Calculated properties

At the optB88-vdW level, Bi$_\text{Te}$ (next to 2 Hf and 1 Zr) in a sheet of HfZrS$_{2}$Te$_{2}$ (12.5% Bi doping) shows a work function φ of 5.20 eV.
According to HSE06, a (100) film of IrZn8 (about 8 Å thick ({110} on the underlying cubic axes), with Cd for the outermost Zn) has a work function φ of 3.87 eV.
At the LDA level, the (100) surface of U2TlSe6 [Immm] (7.8 Å film) shows a work function φ of 4.04 eV.
According to HSE06, the (010) surface of Zr6C5O [C2/m] (4.9 Å film) has a work function φ of 3.42 eV.
At the r²SCAN+D3(BJ) level, the (100) Be$_{4}$B surface [P4/nmm, No. 129] (5.0 Å slab) shows a work function φ of 4.82 eV.
At the HSE06 level, the (100) surface of EuPtGe3 [I4mm] (6.7 Å film) shows a work function φ of 4.14 eV.
At the r2SCAN level, a (001)-cut slab of Sc$_{4}$TiSb$_{5}$ (film thickness ~14 Å, {100}-oriented with respect to the parent cubic axes) shows a work function φ of 4.18 eV.
At the HSE06 level, the (001) CaMg$_{4}$Pd$_{2}$ surface [P4$_{2}$/mnm, No. 136] (6.6 Å slab) shows a work function φ of 3.65 eV.
At the PBEsol level, the (110) Au$_{4}$Ag$_{3}$Al surface [P4/mmm, No. 123] (8.4 Å slab) shows a work function φ of 4.72 eV.
At the PBEsol level, the (110) Sr$_{2}$MgSn surface [Fm-3m, No. 225] (17.0 Å slab) shows a work function φ of 2.93 eV.
At the PBEsol level, the (110) Rh$_{4}$Pt$_{5}$Zn surface [P4/mmm, No. 123] (3.9 Å slab) shows a work function φ of 5.55 eV.
According to PBEsol, the (110) surface of Ir3PtAl4 [P4/mmm] (8.2 Å film) has a work function φ of 5.11 eV.